Simulation summary

When V3N2 (Pmn21) is calculated with PBEsol, harmonic, the lowest optical phonon at Γ (negative if imaginary) by PBEsol is 186 cm⁻¹, the highest phonon at Γ without the LO shift by PBEsol is 701 cm⁻¹, the lowest phonon among the waves that double the cell (negative if imaginary) by PBEsol is 116 cm⁻¹, the most imaginary phonon (negative, or 0 if there is none) by PBEsol is 0 cm⁻¹, the top of the phonon spectrum by PBEsol is 735 cm⁻¹ and the mean phonon frequency by PBEsol is 400 cm⁻¹.

We ran PBEsol, harmonic on barium manganate(V) (R-3m) and found that its lowest optical phonon at Γ (negative if imaginary) by PBEsol is 28 cm⁻¹, its highest phonon at Γ without the LO shift by PBEsol is 830 cm⁻¹, its lowest phonon among the waves that double the cell (negative if imaginary) by PBEsol is -13 cm⁻¹, its most imaginary phonon (negative, or 0 if there is none) by PBEsol is -13 cm⁻¹ and its top of the phonon spectrum by PBEsol is 880 cm⁻¹.